Formula & Space group & Case & Theory & Remark & Result \\
\hline
ordered Hf0.5Zr0.5Cl2Br2 & P2 & - & HSE06+D3(BJ) & doubtful & m_e* 1.59 m_e \\
Cu2CdSiS2Se2 & C2 & Tl substituting for Cd, 1 in 4 & HSE06 hybrid DFT & - & computed electronic gap between occupied and empty levels 0.000 eV \\
TaCo3 & I4/mmm & - & HSE06 hybrid DFT & - & near-Fermi-level density of states (DOS, window half-width ≈ 0.4 eV) 0.463 states/eV per atom \\
ZnGeSbAs & I2_12_12_1 & - & MACE-MPA-0 (machine-learned potential) & - & formation energy per atom -0.06 eV atom⁻¹ \\